Calculated properties

Formula; Space group; System; Functional; Remark; Result
SiC; P63mc; Ge substituting for Si at the 30° Si-core basal Shockley partial, 4H polytype, Burgers vector 1/3⟨1-100⟩, line along ⟨11-20⟩, glide plane (0001), core structure: glide set, with its core atoms paired along the line, one defect per 12.3 Å of line; r2SCAN; this method missed its lab check in Si; "binding energy to the dislocation (positive if they attract, Fermi level 0.44 eV above the valence band) 0.16 eV; binding energy to the dislocation (positive if they attract, Fermi level 2.44 eV above the valence band) 0.16 eV"
Si; Fd-3m; interstitial Ta at the perfect 60° dislocation, Burgers vector 1/2⟨110⟩, line along ⟨110⟩, glide plane (111), core structure: glide set, with a 5/7 ring and its core atoms paired along the line, one defect per 15.4 Å of line; r2SCAN; "this method missed its lab check; the clean dislocation would itself be charged"; binding energy to the dislocation (positive if they attract, Fermi level at mid-gap, charge +1 at the core and 0 in the bulk) 0.79 eV
GaAs; F-43m; interstitial Ni at the As core of the Lomer edge dislocation, Burgers vector 1/2⟨110⟩, line along ⟨110⟩, glide plane (001), core structure: 5/7 ring, one defect per 16.0 Å of line; r2SCAN; "this method missed its lab check in Si; the clean dislocation would itself be charged; the crystal between the cell's cores is strongly sheared"; binding energy to the dislocation (positive if they attract, charge 0) 0.64 eV